First-principles data

HSE06 gives Sc6Al2O (#225) an incompressibility of 84 GPa. PET-OMAD-S (machine-learned potential) predicts that CaMg2Sb2 (#164) has an incompressibility of 40 GPa. HSE06+D3(BJ) gives Ga2S5 (#12) an incompressibility of 27 GPa. PBEsol gives NaAgCdSnO4 (I-4) an incompressibility of 77 GPa. r²SCAN gives Ti2TaN3 (#139) an incompressibility of 311 GPa. PET-OMAD-S (machine-learned potential) gives Na2ZnPbSeS3 (#8) an incompressibility of 34 GPa. MACE-MPA-0 (machine-learned potential) gives CaAgGe (#194) an incompressibility of 49 GPa. PBEsol gives BaSrLaCa3 (#139) an incompressibility of 16 GPa. PBEsol gives NbB4 (#194) an incompressibility of 258 GPa. PBEsol predicts that Zr2NbAg (#123) has an incompressibility of 120 GPa. PBEsol gives AgAuCuZn (#47) an incompressibility of 142 GPa. PBEsol predicts that CaCu2Sn2 (C2/m) has an incompressibility of 70 GPa.